Computed values

Mg3IrNi2In3 (space group P-62m) by GGA-PBEsol => mean density of states in a window of roughly ±0.2 eV centred on EF 0.443 states/eV per atom, shear modulus (VRH average) 40.58 GPa, VRH Young's modulus 106.4 GPa, C11 164.4 GPa, C12 67.03 GPa, C13 73.06 GPa
HfZn2 (space group P-3m1) by HSE => mean density of states in a window of roughly ±0.2 eV centred on EF 0.314 states/eV per atom